First-principles data

We ran r2SCAN+rVV10 on a freestanding (-111)-oriented monoclinic HfO2 (P21/c) thin film with a thickness of 5 cation layers (bare slab subjected to a biaxial strain of +3%) (remark: not checked against measurements) and found that its E_surf (mean of both faces, relative to the equally strained crystal) is 1.6 J m⁻², its energy above the unstrained bulk P21/c phase is 540.6 meV per cation, its energy of the corresponding bulk at the same strain with respect to unstrained monoclinic (P21/c) bulk is 77.0 meV per cation and its size of the vacuum-level shift from one face to the other is 0.00 eV. When tricarbonyl(2,3-dimethylbutadiene)ruthenium adsorbed on bare RuAl(110) (coverage 1.00 per nm², reacted: split into RuC8H10O2 (on Al and Ru) and CO (on Ru), 1 Ru-C bond opened) is calculated with vdW-DF2 (remark: the same calculation in r2SCAN+rVV10 missed its lab check; other products may be lower), the reactive adsorption energy E_ads vs. gas-phase adsorbate (more negative = stronger binding) is -1.88 eV. When aqueous-phase scission of the titanium–oxygen bond in Ti(OH)3-OTi(OH)3 (a molecular model for TiO2) by HBr (microsolvated by 3 additional H2O, c(preassociated etchant) = 1 mol/L, entering ligand first adds to the metal center) is calculated with B3LYP-D4/C-PCM (remark: this method missed its lab check; the metal has fewer neighbors than in many solids, so may react far more easily than its film; the metal may hold too few waters; ωB97M-V's barriers on metals are below measured ones; forms with a further bridge, which can be much lower, were left out), the increase in Gibbs energy at 25 °C across the pair of points setting the barrier in ωB97M-V is 56.5 kJ/mol. When the RP-type layered perovskite Sr3Ti2O7 ((001) film at -3% biaxial strain, space group Ccce, the ideal Ruddlesden-Popper cell's axes a ≤ b) is calculated with PBEsol on r2SCAN+rVV10 geometries (remark: not checked against measurements), the average Born effective charge of Sr along the a axis is 2.45 e, the mean Born effective charge Z*_bb of Sr is 2.45 e, the average Born effective charge of Sr along the c axis is 2.69 e, the average Born effective charge of Ti along the a axis is 7.34 e, the mean Born effective charge Z*_bb of Ti is 7.34 e and the average Born effective charge of Ti along the c axis is 5.44 e. We ran LAK on r2SCAN geometries on an O atom (bonded to 2 Ga and 1 Zn; 3.54 Å from the defect) at interstitial H (charge +1; as a hydroxyl; nearest metals Ga at 2.4 Å, Zn at 2.4 Å, Zn at 2.4 Å, Zn at 2.7 Å and Zn at 2.9 Å) in amorphous Ga-Zn oxide (Ga:Zn = 1:2) (remark: such values missed their lab check; a learned potential made the glass; includes a lasting rearrangement of the glass) and found that its ¹⁷O quadrupolar coupling constant C_Q is 4.36 MHz. When Sc-doped rocksalt AlN with 8.33% of the cation sites substituted (fully relaxed, single Al44Sc4N48 SQS) is calculated with r2SCAN+rVV10, the volume per cation is 16.99 Å³. When an O atom (neighbours Ga at 1.95 Å (which has 4 O), Ga at 1.99 Å (5 O), Zn at 2.01 Å (4 O), In at 2.23 Å (5 O)) in amorphous InGaZnO4 (cooled at 270 K/ps) (defect-free, quenched sample 4, 1 eV broadening, energy scale calibrated to ZnO's measured peak) is calculated with r2SCAN with half a core hole (remark: such values missed their lab check; a learned potential made the glass), the oxygen K-edge photoabsorption onset (defined by σ reaching 0.25 Mb) is 532.22 eV, the O K-edge XAS intensity-weighted average energy (IWAE, 528–548 eV) is 539.18 eV, the O K-edge XAS peak position (1st of 4 peaks) is 533.8 eV, the O K-edge XAS peak position (peak 2 of 4) is 535.1 eV, the O K-edge XANES peak position (peak 3 of 4) is 538.8 eV and the X-ray absorption peak energy E_p (O K edge, 4th of 4 peaks) is 545.1 eV. When the Σ3 (110)/(114)[1-10] asymmetric tilt grain boundary in bcc Ta is calculated with PBEsol+SOC + Landauer transport (remark: the same calculation in r2SCAN missed its lab check; may depend on the cell's size), the specific resistance (resistance × area) is 1.14 fΩ m², the electron reflection coefficient R (mean), (110) side incidence is 66.3 %, the electron reflection coefficient R (mean), (114) side incidence is 67.3 % and the ballistic Landauer conductance per unit area is 0.5879 ×10¹⁵ S/m². We ran transition-state theory on optB88-vdW//r2SCAN+rVV10 on the reaction C-H* + RuO4 → C-(RuO4·H)* at a full inhibitor layer of HCOOH (bound by HCOOH + OH* → CHO2* + H2O; 1.4 per nm²), less one molecule per cell, on methylated amorphous SiO2 (a model of SiOCH), with 2.8 Si-CH3 and 1.4 OH per nm² (1.45 nm² cell, gas at 10 Pa) (remark: not checked against measurements; one patch of a glass that a learned potential made; the slab may have a lower form; with estimated vibrations) and found that its log10 k_fwd (k_fwd in s⁻¹, adsorbed reactant) at 250 °C is -0.2. When a Zn_{C} center in beta-SiC (relaxed off-site Zn, interstitial–vacancy-like configuration, defect charge +4) is calculated with GGA-PBEsol (remark: from a small supercell, whose images affect the defect strongly), the on-site force constant of Zn along the softest direction is 6.8 eV/Å², the middle eigenvalue of the on-site force-constant matrix of Zn is 14.0 eV/Å² and the on-site force constant of Zn along the stiffest direction is 14.0 eV/Å². We ran a mean-field microkinetic model on optB88-vdW//rev-vdW-DF2 (worse than guessing on published processes) on Ru thermal ALD on Ru(0001) with Ru(dmpd)2 as precursor and O3 as co-reactant (doses: 10 Pa for 2 s then 100 Pa for 10 s, with 5 s purges, dmpd: 2,4-dimethylpentadienyl) (remark: this model missed its lab check; the model has no sink for the precursor's carbon, so any that stays limits growth; no sign that the precursor is stable) and found that its ALD process window, max. temperature (50–400 °C scanned) is 400 °C. We ran RPBE//rev-vdW-DF2 on the surface reaction Mo(OH)_ads → MoO_ads + H_ads on single-crystal Mo(321) (remark: this method puts whole depositions too far uphill) and found that its surface reaction energy ΔE, each adsorbate in its own cell is -1.20 eV.